Calculations on an O atom (bonded to C; one of 3 alike) of intact adsorbed W(CO)6 on clean (0001) face of Al$_2$O$_3$ in the alpha phase (at a coverage of 0.73/nm²) with r2SCAN+rVV10 yield an O-C bond distance of 1.14 Å and a height above the topmost non-hydrogen atom of the adsorbate-free surface of 5.9 Å.

Calculations on an O atom (bonded to C, and to Ga of the surface; accepting an H bond from O) of intact adsorbed hexafluoroacetylacetone (enol) on amorphous InGaZnO4 with 6.9 OH per nm² (coverage 0.86 per nm²) with r2SCAN+rVV10 (remark: one small patch, and a learned potential made the glass; the surface is metastable, as it has a lower form; at best metastable, as a reacted form is lower; a bond of the surface opens) yield an O-C bond distance of 1.33 Å, an O(adsorbate)-Ga(surface) bond distance of 1.90 Å, a H···acceptor distance of the hydrogen bond accepted from O of 1.81 Å and a height above the topmost non-hydrogen atom of the adsorbate-free surface of 0.6 Å.

Calculations on an O atom (bonded to C, and to 2 W of the surface) of intact adsorbed acetic acid on clean (110) surface of tungsten (at a coverage of 0.88/nm²) with r2SCAN+rVV10 (remark: at best metastable, as a reacted form is lower) yield an O-C bond distance of 1.45 Å, a shortest O–W bond length to the surface of 2.10 Å, a max. O-W bond length (adsorbate-substrate) of 2.17 Å and a height above the topmost non-hydrogen atom of the adsorbate-free surface of 1.6 Å.

With r2SCAN+rVV10, we obtain for an O atom (in CO; bonded to C) of reacted W(CO)6 (split into C5O5W (on Al and Ni) and CO (on Ni)) on clean NiAl(110) (at a coverage of 1.08/nm²) (remark: other products may be lower) an O-C bond distance of 1.15 Å and a height above the topmost non-hydrogen atom of the adsorbate-free surface of 2.9 Å.

Calculations on an O atom (in C5CrO5; bonded to C, and to Si of the surface) of reacted Cr(CO)6 (split into C5CrO5 (on Ni and Si) and CO (on Ni)) on clean (010) face of orthorhombic NiSi (Pnma, shortest axis b) (at a coverage of 0.89/nm²) with r2SCAN+rVV10 (remark: the thin slab distorts; the surface is metastable, as it has a lower form; other products may be lower) yield an O-C bond distance of 1.21 Å, an O(adsorbate)-Si(surface) bond distance of 1.88 Å and a height above the topmost non-hydrogen atom of the adsorbate-free surface of 1.6 Å.

Calculations on an O atom (bonded to C, and to 2 Mo of the surface) of intact adsorbed HCOOH on Mo(110) slab with a p(2×1) array of O adatoms in threefold-coordinated hollows (½ monolayer) (at a coverage of 0.89/nm²) with r2SCAN+rVV10 (remark: at best metastable, as a reacted form is lower) yield an O-C bond distance of 1.25 Å, a shortest O–Mo bond length to the surface of 2.20 Å, a max. O-Mo bond length (adsorbate-substrate) of 2.36 Å and a height above the topmost non-hydrogen atom of the adsorbate-free surface of 0.8 Å.

With r2SCAN+rVV10, we obtain for an O atom (in C3H9AlNO; bonded to C and Al; accepting 2 H bonds from N) of the adsorbed product of the step N-AlMe(OiPr)* + NH3 → N-Al(NH2)(OiPr)* + CH4 (earlier: AlMe2(OiPr) monomer binds at N-H and loses Me as CH4) on NH$_2$- and NH-covered beta-phase Si$_3$N$_4$(0001) (6.0 and 6.0 per nm², respectively) (at a coverage of 0.67/nm²) (remark: the product may have lower forms) an O-C bond distance of 1.43 Å, an O-Al bond distance of 1.79 Å, a minimum H-to-acceptor distance in H-bonds accepted from nitrogen donors of 1.90 Å and a height above the topmost non-hydrogen atom of the adsorbate-free surface of 0.7 Å.

Calculations on an O atom (in C2H3O; bonded to C, and to Ru of the surface) of reacted MeCHO (split into C2H3O (on Ru) and H (on Ru)) on bare Ru(0001) (coverage 0.99 per nm²) with r2SCAN+rVV10 (remark: other products may be lower) yield an O-C bond distance of 1.26 Å, an O(adsorbate)-Ru(surface) bond distance of 2.12 Å and a height above the topmost non-hydrogen atom of the adsorbate-free surface of 2.0 Å.